Calculated properties

crystal	space group	case	functional	conduction-band effective mass [m_e]	expt.
YAg$_{3}$Si$_{2}$O$_{7}$	No. 176	-	r2SCAN, without spin-orbit coupling, over all directions	0.47	-
SrNdGaO$_{4}$	No. 63	-	r2SCAN, over all directions	0.52	-
BiGaO$_{3}$	No. 36	-	r2SCAN, without spin-orbit coupling, over all directions	1.02	-
InAlO$_{3}$	No. 194	-	HSE06 with spin-orbit coupling where it matters, over all directions	0.30	-
Ga$_{2}$SiO$_{5}$	No. 58	-	r2SCAN meta-GGA	0.37	-
K$_{2}$GeSe$_{3}$	No. 14	-	r2SCAN+rVV10, without spin-orbit coupling, over all directions	0.62	-
TeSe$_{3}$O	No. 1	-	HSE06 with spin-orbit coupling where it matters, over all directions	1.61	-
spinel silicon nitride	-	-	r2SCAN+rVV10	0.40	Si3N4 (amorphous): electron mass = 0.5 m_e (film, approximate value)
Be$_{2}$GaPN$_{4}$	No. 31	-	HSE06 with spin-orbit coupling where it matters, over all directions	0.40	-
ScGeAsO$_{6}$	No. 149	-	r2SCAN+rVV10	1.10	-
K$_{2}$Bi(BO$_{3}$)(CO$_{3}$)	No. 166	-	r2SCAN+rVV10	0.60	-
Sn(SeO$_{4}$)$_{2}$ (tin(IV) selenate)	No. 147	-	r2SCAN+rVV10	0.51	-
ZnGeO$_{3}$ (zinc metagermanate)	No. 15	carriers: electrons	HSE06 with spin-orbit coupling where it matters, over all directions	0.29	-
AlGeAsO$_{6}$	No. 7	-	r2SCAN+rVV10	0.33	-
monoclinic silver orthovanadate	-	-	r2SCAN+rVV10	1.61	-
LiGaAl$_{2}$O$_{2}$N$_{2}$	No. 26	-	r2SCAN meta-GGA	0.36	-